First-principles data

Calculations on ordered Hf$_{0.5}$Zr$_{0.5}$O$_2$ (P$\bar{4}$m2) with DFT-LDA yield a mean atomic volume of 10.7 Å³ per atom.
With r²SCAN, we obtain for ordered Ga$_{0.6}$Al$_{0.4}$P (R3m) a mean atomic volume of 20.3 Å³ per atom.
Calculations on AlGa$_5$Sb$_6$ (P3m1) with PET-OMat-S (machine-learned potential) yield a mean atomic volume of 30.1 Å³ per atom.
Calculations on As$_2$BGa (R3m) with PET-OMAD-S (machine-learned potential) yield a mean atomic volume of 18.0 Å³ per atom.
Calculations on ordered W$_{0.25}$Mo$_{0.75}$Te$_2$ (Imm2) (-0.75% uniaxial strain along [001]) with rVV10 yield a mean atomic volume of 26.5 Å³ per atom.
With SevenNet-l3i5+D3(BJ) (machine-learned potential), we obtain for BaMgO$_6$Ti$_2$ (R3m) a mean atomic volume of 12.6 Å³ per atom.
With SevenNet-0 (machine-learned potential), we obtain for CrNaS$_4$Te (P2/m) (-3% uniaxial strain along [010]) a mean atomic volume of 23.3 Å³ per atom.
Calculations on As$_6$Ga$_7$Sb (I$\bar{4}$m2) (+1.6% biaxial strain in the (001) plane) with PET-OMat-S (machine-learned potential) yield a mean atomic volume of 25.1 Å³ per atom.